Computed values

According to r2SCAN+rVV10, the 180° domain wall on (31-40) in wurtzite AlN (an IDB* with a kink every 3½ cells, whose step moves those kinks, at -2% biaxial strain across the polar axis) has a mean Al bond length in the bulk-like region of a domain of 1.870 Å, an average length of the bonds formed by Al at the domain boundary of 1.861 Å and a mean bond length of Al at the moving wall's transition state of 1.859 Å.